First-principles data

## cubic In2O3, Se substituting for O, charge state +4, Se relaxed off-center, resembling an interstitial–vacancy pair
HSE06 results
d(Se–In) for the 3rd closest In neighboring Se or its starting site: 3.53 Å
longitudinal spring constant between selenium and its 3rd nearest indium atom among the neighbors of its relaxed and initial positions: 0.9 eV/Å²
Se–In distance (4th nearest In among the neighbors of Se and of its original site): 3.84 Å
stretching constant k(Se–In) for the 4th nearest In among atoms neighboring Se or its starting site: 0.7 eV/Å²